First-principles data

We ran r2SCAN+U on CoSeO4·H2O [C2/c] (at 300 K) and found that its frequency below which heat is carried (90%) is 150 cm-1.